[r2SCAN+rVV10 with HSE06 band edges] Na3NdSc2Te6 (C2/m), v_Sc (remark: further charges may be stable): unpaired-electron count n_unp at a net charge of +1 = 0.00, unpaired-electron count n_unp at a net charge of -2 = 1, unpaired-electron count n_unp at a net charge of -3 = 0.00
[r2SCAN+U] nickel selenite (NiSeO3) (Pnma), (0 0 1)-oriented surface, O-terminated, with 2 O beneath: change in distance of the outermost O atoms from the slab midplane on relaxation = -0.13 Å
[DFT-r2SCAN] zinc-blende indium phosphide (F-43m), Be_In-S_P: binding energy ((Be_In–S_P) (q = 0) from Be_In (q = -1) + S_P (q = +1), > 0 is attractive) = 0.35 eV
[DFT-r2SCAN] Y0.375Bi0.625VO4 (I41/amd), random alloy: mean Y–O NN distance = 2.38 Å, mean Bi–O NN distance = 2.44 Å
[DFT-HSE06] Ra2SrSe3 (P-3m1), interstitial Se: charge-state transition level (2+/0) referenced to the VBM = 0.56 eV, charge-state transition level (2+/0) under the CBM = 2.40 eV, charge-state transition level (0/2-) referenced to the VBM = 2.64 eV, charge-state transition level (0/2-) under the CBM = 0.32 eV
[DD-RSH-CAM] AlVO4 (P-1), Al on V's site, site 2i at 0.2 0.1 0.84: charge-state transition level (1-/2-) referenced to the VBM = 3.70 eV, charge-state transition level (1-/2-) under the CBM = 2.92 eV
[r2SCAN+U] (2-1-112)-oriented SrMn(SeO4)2 surface (R-3), terminated by 2 O (out of SrMn(SeO4)2), with SrMnSe2O6 (out of SrMn(SeO4)2) and SrMn(SeO4)2 beneath, from the bulk band edges: conduction band minimum below the vacuum level = 4.26 eV
[DFT-r2SCAN] YPdZn (Pnma), (210) surface, ending in Pd over Y: change in distance of the outermost Pd atoms from the slab midplane on relaxation = -0.19 Å